Cd₂HgSSe₂ (100) [I4̄m2], 4.3 Å thick layer; DFT-PBEsol; γ_surf: 0.26 J/m^2
SiN₂ [Pa3̄], copper substitutional on silicon, 1 in every 8 substituted; MACE-MPA-0 (machine-learned potential); ΔE_sub: 3.25 eV
Ba₃La₂Y₂O₉ [R3]; SevenNet-l3i5 (machine-learned potential); V/N: 18.9 Å^3/atom
Rh₃BSn (100) [I4/mcm], 11.4 Å thick layer; r2SCAN+SOC; DOS within ~0.2 eV of E_F: 0.396 states/eV per atom
Mg₂Cr₂O₇ (110) [C2/m], 4.9 Å thick layer; hybrid DFT (HSE06); total magnetic moment per atom: 0.18 μB/atom
Ru₃CuAl₆ [C2], iron substitutional on copper, 1 in every 4 substituted; HISS; DOS within ~0.4 eV of E_F: 0.218 states/eV per atom
Sr3Ga3Si2SbO14 [P321], Cd substituting for Ga, 11.1% Cd; DFT-PBEsol; total spin magnetic moment of the cell: 1 μB; maximum spin magnetic moment on a single atom: 0.189 μB
Y2PtAl [P4/mmm], (110) surface, 10.0 Å film; hybrid DFT (HSE06); vacuum work function: 3.53 eV